DFT results

crystal; symmetry; system; functional; result
O6Si2Sn; C222, no. 21; under biaxial strain of -1.2% in the (001) plane; DFT (PBEsol); "hole mass (harmonic mean over directions) 1.871 m_e; energy relative to the unstrained cell 1.459 meV/atom; mean in-plane stress, positive in tension -1.063 GPa"
In7N3Sb2As2; P1; -; HSE06 hybrid DFT; theoretical band gap 0.0 eV
gadolinium ditelluride; P4/nmm, no. 129; -; DFT (PBEsol); "spin polarisation near the Fermi level -72.38 %; largest spin moment on one atom 6.729 μB"
ZrS; P4/nmm; +1.5% biaxial strain in the (110) plane; DFT (PBEsol); "density of states within about 0.2 eV of the Fermi level 0.687 states/eV per atom; mean Fermi velocity 4.810 10⁵ m/s; energy relative to the unstrained cell 7.736 meV/atom; mean in-plane stress, positive in tension 4.557 GPa"